First-principles data

With PBEsol on r2SCAN+rVV10 geometries, we obtain for a freestanding HfO2 membrane with (100) faces and 6 cation layers, derived from the polar oIII polymorph (Pca2_1) (polar axis ∥ c, biaxial strain ε = +1.5%, uncapped) (remark: not checked against measurements; it may have no barrier to the lower form; only metastable) an E_surf (mean of both faces, relative to the equally strained crystal) of 1.62 J m-2, an energy with respect to strain-free monoclinic bulk (P21/c) of 518.6 meV per cation and an absolute vacuum-level difference between the two surfaces of 0.00 eV.
With r2SCAN on r2SCAN+rVV10 geometries, we obtain for a freestanding ZrO2 membrane with (100) faces and 6 cation layers, derived from the polar oIII polymorph (Pca2_1) (polar axis ∥ c, biaxial strain ε = -1.5%, uncapped) (remark: not checked against measurements) an E_surf (mean of both faces, relative to the equally strained crystal) of 1.53 J m-2, an energy with respect to strain-free monoclinic bulk (P21/c) of 473.7 meV per cation, an E_bulk(parent crystal, same strain) − E_bulk(monoclinic P21/c, unstrained) of 76.2 meV per cation and an absolute vacuum-level difference between the two surfaces of 0.00 eV.
With PBEsol on r2SCAN+rVV10 geometries, we obtain for a free-standing (010) film of 2 cation layers cut from monoclinic (P21/c) Hf0.5Zr0.5O2 (Hf and Zr in alternate planes, bare) (remark: not checked against measurements; it may have no barrier to the lower form; only metastable) an E_surf (mean of both faces) of 2.07 J m-2, a total energy relative to the bulk m-phase (P21/c) of 1716.7 meV per cation and an absolute vacuum-level difference between the two surfaces of 0.26 eV.